When RbCl₂F [P4/mmm] is calculated with DFT (LDA), the lowest zone-centre optic mode frequency (negative when imaginary) is 47.82 cm⁻¹, the average high-frequency dielectric constant is 3.409, the static refractive index n(0) averaged over directions is 1.847 and the Δn (n_e − n_o) is 0.887.